Q: What does HSE06 hybrid DFT give for monoclinic potassium dioxodithiomolybdate (K$_2$MoO$_2$S$_2$) in C2/c?
A: The theoretical max. energy gap near E$_F$ is 2.920 eV and the theoretical E$_{gap}$ (HOMO-LUMO) is 2.920 eV.

Task: estimate the r2SCAN meta-GGA result for Cd on the Al site in cubic iron monoaluminide (FeAl) in Pm$\bar{3}$m (1 of 16 replaced) (remark: doubtful: the cells may be in different spin or electronic states, so their differences needn't come from the stated change).
Answer: density of states within about 0.4 eV of the Fermi energy 0.812 states/eV per atom, electron spin polarization in an energy window around E$_F$ -33.84 %, net magnetic moment of the simulation cell (spin only) 10.44 Bohr magnetons and maximum local spin moment 2.159 Bohr magnetons